Computed values

A-lanthanum oxide, Al(La)–H(i), charge 0, spin 1/2, about C1 symmetry, nucleus: La with 7 O at 2.41 to 2.99 Å, 3.8 Å from the atom with the most spin; HSE (remark: this charge is never the stable one; the cell is far too small for this state; the isotropic part lacks core polarization); smallest-magnitude principal value of the HFC tensor A(¹³⁹La) 19.9 MHz; intermediate-magnitude principal value of the HFC tensor A(¹³⁹La) 20.7 MHz; largest-magnitude principal value of the ¹³⁹La hyperfine tensor 50.0 MHz